rhombohedral BiY₆O₁₂ (#148)
functional: vdW-DF2
density of states within about 0.4 eV of the Fermi energy: 0.587 states/eV per atom

orthorhombic CuIrMo₂ (#69)
functional: DFT-LDA
density of states within about 0.4 eV of the Fermi energy: 0.980 states/eV per atom

rhombohedral Pb₃Sn (#160)
functional: SCAN+rVV10
density of states within about 0.4 eV of the Fermi energy: 0.229 states/eV per atom

trigonal Nb₃ZrS₈ (#164)
functional: r2SCAN+D3(BJ)
density of states within about 0.4 eV of the Fermi energy: 0.499 states/eV per atom

trigonal Mo₃HfS₆Te₂ (#156)
functional: rVV10
density of states within about 0.4 eV of the Fermi energy: 0.214 states/eV per atom
Hill shear modulus: 25.79 GPa
VRH Young's modulus: 66.03 GPa
elastic constant C11: 153.0 GPa
elastic constant C12: 50.38 GPa
elastic constant C13: 13.51 GPa

RuRh3Au4 (C222)
functional: PBEsol+SOC
density of states within about 0.4 eV of the Fermi energy: 1.357 states/eV per atom
RhAu–RuAu mixing energy (I41/amd endmembers as reference): 8.611 meV atom⁻¹

trigonal Al₅GaN₅P (#156), +3% biaxial (0001) strain at constant perpendicular cell length
functional: MGGAC
density of states within about 0.4 eV of the Fermi energy: 0.025 states/eV per atom

orthorhombic ordered GeS₁.₅Te₀.₅ (#31), in the Sn₂S₃Te lattice
functional: rev-vdW-DF2
density of states within about 0.4 eV of the Fermi energy: 0.521 states/eV per atom

Nb10GaGe (C2/m)
functional: WC
density of states within about 0.4 eV of the Fermi energy: 0.886 states/eV per atom

tetragonal YZn₂Si₂ (#123)
functional: HSE12
density of states within about 0.4 eV of the Fermi energy: 0.221 states/eV per atom
maximum phonon frequency at Γ (simulation cell): 504.1 cm⁻¹

Pd6CuAu2Zn3 (Cmmm), at 20 GPa
functional: DFT (PBEsol)
density of states within about 0.4 eV of the Fermi energy: 0.276 states/eV per atom

trigonal Al₃N₂As (#156)
functional: HSE06 hybrid DFT
density of states within about 0.4 eV of the Fermi energy: 0.136 states/eV per atom

ScCoPtAg (Pmmm)
functional: HSE06 hybrid DFT
density of states within about 0.4 eV of the Fermi energy: 0.415 states/eV per atom
spin polarisation near the Fermi level: -13.70 %
maximum spin magnetic moment on a single atom: 1.980 μB

monoclinic ScYCa₄S₆ (#12)
functional: BEEF-vdW
density of states within about 0.4 eV of the Fermi energy: 0.380 states/eV per atom

ScV3O4Br4 (Fmm2)
functional: rVV10
density of states within about 0.4 eV of the Fermi energy: 0.513 states/eV per atom
spin polarisation near the Fermi level: 99.98 %
Hill shear modulus: 24.11 GPa
VRH Young's modulus: 61.07 GPa
maximum phonon frequency at Γ (simulation cell): 626.7 cm⁻¹
maximum spin magnetic moment on a single atom: 1.634 μB

Nb2RuZn (P4/mmm)
functional: OFR2
density of states within about 0.4 eV of the Fermi energy: 0.767 states/eV per atom

tetragonal Cu₄Si (#87)
functional: r2SCAN+SOC
density of states within about 0.4 eV of the Fermi energy: 0.243 states/eV per atom

monoclinic Al₂AuPt₃Mg₄ (#5)
functional: HISS
density of states within about 0.4 eV of the Fermi energy: 0.250 states/eV per atom

SnPbC3Si3 (Pm)
functional: optB88-vdW
density of states within about 0.4 eV of the Fermi energy: 0.298 states/eV per atom

V4AlZn5 (P1)
functional: WC
density of states within about 0.4 eV of the Fermi energy: 0.636 states/eV per atom

trigonal GeSn₂ (#156), under uniaxial strain of +4.5% in the [0001] direction
functional: vdW-DF-cx
density of states within about 0.4 eV of the Fermi energy: 0.178 states/eV per atom

cubic TlPt₃ (#221)
functional: r2SCAN+SOC
density of states within about 0.4 eV of the Fermi energy: 0.695 states/eV per atom

orthorhombic Ru₃CoMo₄W₂ (#38)
functional: HSE06 hybrid DFT
density of states within about 0.4 eV of the Fermi energy: 0.430 states/eV per atom
spin polarisation near the Fermi level: -30.18 %
maximum spin magnetic moment on a single atom: 2.057 μB

ScTiB4 (P6/mmm), 1 + 1 superlattice
functional: TM
density of states within about 0.4 eV of the Fermi energy: 0.243 states/eV per atom

Pb2Ge7Si3 (P3m1)
functional: DFT-LDA
density of states within about 0.4 eV of the Fermi energy: 0.178 states/eV per atom

TaNb3Pt (Cm)
functional: optB88-vdW
density of states within about 0.4 eV of the Fermi energy: 0.881 states/eV per atom

orthorhombic ZnPt₂B (#74)
functional: HSE12s
density of states within about 0.4 eV of the Fermi energy: 0.197 states/eV per atom

Zr2PtIrSi2 (Pmn21)
functional: revTPSS
density of states within about 0.4 eV of the Fermi energy: 0.490 states/eV per atom

monoclinic ordered Sc₃Pt₂Al₀.₅Ga₀.₅ (#12)
functional: SOGGA
density of states within about 0.4 eV of the Fermi energy: 0.586 states/eV per atom
Sc₃Pt₂Al–Sc₃Pt₂Ga mixing energy (Immm endmembers as reference): 0.914 meV atom⁻¹

Re2MoS5Te (Cm)
functional: rev-vdW-DF2
density of states within about 0.4 eV of the Fermi energy: 0.519 states/eV per atom

hexagonal GaAl₂PdSr₂ (#187)
functional: DFT (PBEsol)
density of states within about 0.4 eV of the Fermi energy: 0.610 states/eV per atom
Hill shear modulus: 26.82 GPa
VRH Young's modulus: 67.98 GPa
elastic constant C11: 108.5 GPa
elastic constant C12: 42.21 GPa
elastic constant C13: 31.02 GPa

MgHfCuZn (Imm2)
functional: AM05
density of states within about 0.4 eV of the Fermi energy: 0.366 states/eV per atom